DFT results

formula & case & theory & remark & ¹⁷O NMR quadrupolar coupling parameter C_Q [MHz] & electric field gradient asymmetry parameter \\
\hline
amorphous InGaZnO4 (cooled at 270 K/ps) & O atom (bonded to 2 In and 1 Zn; 3.05 Å from the defect) at interstitial H (charge -1; as H on metal; nearest metals Ga at 1.6 Å, Ga at 2.3 Å, In at 2.5 Å, Ga at 3.0 Å and Ga at 3.2 Å) & r2SCAN & such values missed their lab check; a learned potential made the glass; usually not the lowest form at this charge & 5.95 & 0.81 \\